Calculated properties

At the DFT (r2SCAN) level, Mn substituting for In at the (110) antiphase boundary in InP [F-43m] (after a lateral shift from the ideal structure, charge state -1) shows a magnetic moment of the manganese atom on the lattice site closest to the fault of 4.34 μB and a magnetic moment of Mn far from the fault of 4.36 μB. At the DFT (r2SCAN) level, a Mn substitutional (MnCo) in Co [Fm-3m] (supercell with 108 lattice sites) shows a local magnetic moment on Mn of 3.44 μB. At the DFT (r2SCAN) level, Mn on In's site at the coherent twin boundary on (111) in InAs [F-43m] (a rotation twin, charge -1) shows a magnetic moment of the manganese atom on the lattice site closest to the fault of 4.43 μB and a magnetic moment of Mn far from the fault of 4.42 μB. At the DFT (PBEsol) level, the solute Mn on the (111) surface of Cu [Fm-3m] (unreconstructed, with the B step (close-packed, with a triangular microfacet), on the vicinal (332) surface with terraces 11.7 Å wide, one Mn per 7.6 Å of step, with Mn as an adatom on the terrace, in an hcp hollow) shows a local magnetic moment on Mn of 4.2 μB. According to DFT (r2SCAN), Mn diffusion by exchange with a vacancy in Ti2N [P42/mnm] (substituting for Ti, as a complex with a vacant Ti site) has a magnetic moment of Mn at the transition state of 2.97 μB, a relaxation volume ΔV_rel at the transition state of -4.4 Å³ and a minimum Mn-N distance at the transition state of 2.00 Å. According to PBEsol on r²SCAN geometries, Mn on Si's site in TiSi2 [Fddd] has a local magnetic moment on Mn of 2.48 μB. According to DFT (r2SCAN), substitutional Mn on the Au site at the (111) intrinsic stacking fault in Au [Fm-3m] has a magnetic moment of the manganese atom on the lattice site closest to the fault of 4.35 μB and a magnetic moment of Mn far from the fault of 4.33 μB. According to DFT (r2SCAN), Mn substituting for Al at the (110) antiphase boundary in NiAl [Pm-3m] (1/2[1-11] translation, with the structure then moved off ideal parallel to the fault plane) has a magnetic moment of the manganese atom on the lattice site closest to the fault of 3.62 μB and a magnetic moment of Mn far from the fault of 3.66 μB.